DFT results

r2SCAN on HSE06 geometries run on monoclinic HfO₂ (P2₁/c), vacancy on the O sublattice neighboring La incorporated on the Hf sublattice, charge +2, spin 1/2, on the O site with 3 Hf at a mean 2.08 Å, about C1 symmetry, nucleus: Hf with 6 O at 1.98 to 2.13 Å, 2.13 Å from the atom with the most spin (remark: the isotropic part lacks core polarization) finished: isotropic ¹⁷⁷Hf hyperfine coupling a = -22.7 MHz, axial ¹⁷⁷Hf hyperfine coupling b (A∥ = a + 2b) = -0.27 MHz